First-principles data

## decomposition of CH3OH* to CH3O* + H* over Mo(110) in the presence of coadsorbed cyclopentadienyl (Cp) at 2.3 nm⁻², slab area 1.75 × 10⁻¹⁴ cm² per cell
rev-vdW-DF2 results
remark: this method missed its lab check on clean surfaces' barriers; the barrier may be too high, as the path starts above the reactants' lowest state
activation barrier from the adsorbed reactant: 0.40 eV
reverse activation barrier from the separately adsorbed products: 1.93 eV

## the reaction CH3C(O)CC(CH3)O* → CH3CCC(CH3)O* + O* on Al-terminated RuAl(100)
r²SCAN+rVV10//rev-vdW-DF2 results
remark: the same calculation in rev-vdW-DF2 missed its lab check
activation barrier from the adsorbed reactant: 1.21 eV

## reaction SiH2SiH2* → 2 SiH2* on Si-terminated C49-TiSi2(021) (axes a < c < b)
RPBE//rev-vdW-DF2 results
remark: the saddle has no imaginary mode on a rigid slab; an earlier saddle may be higher
activation barrier from the adsorbed reactant: 0.80 eV

## CH3CHCHC(a) → CH2CHCHC(a) + H(a) on the Si-terminated (110) face of Mo3Si
RPBE//rev-vdW-DF2 results
activation barrier from the adsorbed reactant: 1.38 eV

## the reaction C2H5* → CH3* + CH2* on Co(0001)
RPBE//rev-vdW-DF2 results
activation barrier from the adsorbed reactant: 1.11 eV

## BBB* → B2* + B* on Al/Co-terminated CoAl(110)
RPBE//rev-vdW-DF2 results
remark: the saddle has no imaginary mode on a rigid slab
activation barrier from the adsorbed reactant: 1.24 eV

## fragmentation of adsorbed CHCHCH into C2H2 and CH adspecies on Si-terminated NiSi2(111)
RPBE//rev-vdW-DF2 results
activation barrier from the adsorbed reactant: 2.52 eV

## the reaction Ru(cymene)(chd)* → Ru(cyclo[C(CH(CH2)(CH3))CHCHC(CH3)CHCH])(chd)* + H* on Ru(10-15), chd: 1,3-cyclohexadiene, cymene: p-cymene
rev-vdW-DF2 results
remark: this method missed its lab check
activation barrier from the adsorbed reactant: 0.70 eV
energy of the transition state relative to the gas-phase reactant: -4.97 eV